compound & space group & case & theory & result \\
\hline
CV2 & P-3m1 & - & AM05 & DOS near EF (about ±0.2 eV) 0.550 states/eV per atom \\
trigonal InGa3Te3S & P3m1 & -1% (0001) biaxial strain & PET-OMAD-S+D3(BJ) (machine-learned potential) & softest optical mode frequency at q = 0 (negative if unstable) 23.38 cm-1 \\